First-principles data

- 4H-SiC, iron substitutional on silicon (Fe_Si), 4H polytype, hexagonal (h) Si site, charge -1, 5 unpaired electrons, no free-carrier scattering, 1e20 defects/cm³, 300 K, relaxation-time approximation: r²SCAN + T-matrix and Boltzmann transport (remark: this method missed its lab check on dopants that give free carriers; the defect's scattering is probably a little low; leaves out scattering by the defect's spin or reorientation) frequency below which phonons carry 50% of the heat 3.1 THz, phonon mean free path (MFP) at which cumulative κ reaches 50% of the total 1300 nm